Calculated properties

At the HSE12s level, a neutral Zn vacancy (V_Zn) in Ca6ZnGa (I4/mmm) (32-atom supercell) shows an electronic density of states near the Fermi level (within about 0.4 eV) of 0.688 states/eV per atom.